perovskite YVO3 (Pnma, No. 62), (1 2 1)-oriented surface by DFT-r2SCAN → adsorption energy of whole H2O in the try's functional -1.22 eV